Calculated properties

At the r2SCAN+rVV10 level, CmS₂Br₂ in No. 12 shows a total moment μ_tot of 0.00 μB per formula unit.
At the DFT (r2SCAN) level, Rb₃RuO₅ in No. 152 shows a splitting between the top valence band and the next same-spin band of 0.00 eV and an energy distance to the opposite-spin VBM of 0.05 eV.
According to r2SCAN+rVV10, BaCaAsI in No. 160 has a zz component of the Ba electric-field-gradient tensor in its principal axis system of 0.95 ×10²¹ V/m², an asymmetry parameter η of the Ba EFG tensor of 0.00, a magnitude of the Ba quadrupole coupling constant of 5.44 MHz, a highest NQR transition frequency for Ba of 2.72 MHz, a zz component of the Ca electric-field-gradient tensor in its principal axis system of 2.03 ×10²¹ V/m² and an asymmetry parameter η of the Ca EFG tensor of 0.00.
At the DFT (r2SCAN) level, Rb₂LaNb₂O₇ in No. 63 shows a PDOS(EF) of lanthanum 5d orbitals per eV per atom of La of 0.040, a PDOS(EF) of lanthanum 4f orbitals per eV per atom of La of 0.066, a PDOS(EF) of niobium 4d orbitals per eV per atom of Nb of 0.44 and a PDOS(EF) of oxygen 2p orbitals per eV per atom of O of 0.025.